First-principles data

Task: estimate the HSEsol+SOC result for ScPdGaAl4 in P4/mmm, No. 123.
Answer: V/N 17 A^3/atom

Q: What does PBEsol give for ordered Mg0.75Zn1.25Ge in P-43m, No. 215?
A: The incompressibility is 63 GPa.

Q: What does r2SCAN+D3(BJ)-ATM give for stannite Ag2ZnSiS4?
A: The E_form is -0.6 eV atom⁻¹.

Task: estimate the PET-OMat-S (machine-learned potential) result for B4N2PAs in P3m1.
Answer: elastic constant C44 138.8 GPa, νH 0.214, empirically estimated Vickers hardness 20.69 GPa, longitudinal wave velocity of the polycrystalline aggregate 9.777 km s⁻¹, isotropic aggregate VS 5.896 km s⁻¹ and Debye temperature from elastic constants 922.0 K

Q: What does r2SCAN give for AuAg in I41/amd?
A: The V/N is 17 A^3/atom.

Q: What does PBEsol give for IrZn2Ge in P63/mmc, No. 194?
A: The lowest optical phonon frequency at Γ (imaginary shown as negative) is 58.85 cm^-1, the 300 K lattice-scattering resistivity in the basal plane is 13.82 μΩ-cm, the c-axis electron-phonon resistivity at 300 K is 94.70 μΩ-cm, the electron-phonon coupling strength λ is 0.450 and the mean free path le of conduction electrons at 300 K is 9.551 nm.

Q: What does MACE-MPA-0 (machine-learned potential) give for Mo8Pd in I4/mmm, No. 139?
A: The incompressibility is 264 GPa.

Task: estimate the r2SCAN result for BaPt2Zn2 in I4/mmm, No. 139 (strained +2.25% in shear between [100] and [001]).
Answer: lowest optical phonon frequency at Γ (imaginary shown as negative) 63.82 cm^-1